[r2SCAN meta-GGA] ZnRh2Gd [Fm-3m]: bulk elastic modulus = 138 GPa